First-principles data

Formula	Symmetry	System	Functional	Result
w-aluminum nitride	-	Ag dopant on an Al site, charge -1, spin 1/2, about C3v symmetry, nucleus: N with 3 Al at 1.86 to 1.87 Å and 1 Ag at 2.14 Å, with the most spin	DD-PBE0 on HSE06 geometries	isotropic ¹⁴N hyperfine coupling a 20.9 MHz; axial ¹⁴N hyperfine coupling b (A∥ = a + 2b) 18.7 MHz; quadrupole coupling eQVzz/h of ¹⁴N 3.47 MHz; net spin on the atom (in its Voronoi cell) 0.370 electrons
h-boron nitride	P6$_{3}$/mmc	defect pair of a Mg dopant on a B site and an O dopant on a N site, at the measured lattice, charge -1, spin 1/2, about Cs symmetry, nucleus: N with 3 B at 1.44 to 1.51 Å and 1 Mg at 2.29 Å, 1.51 Å from the atom with the most spin	PBEsol on HSE06 geometries	isotropic ¹⁴N hyperfine coupling a 16.7 MHz; axial ¹⁴N hyperfine coupling b (A∥ = a + 2b) 1.74 MHz; net spin on the atom (in its Voronoi cell) 0.043 electrons